Computed values

[PBE+D3] InAlN2 (space group R3m), +1.6% uniaxial strain along [0001], other dimensions held: mean electron mass = 0.10 electron masses
[PBEsol] calcite-type cadmium(II) carbonate: mean electron mass = 0.56 electron masses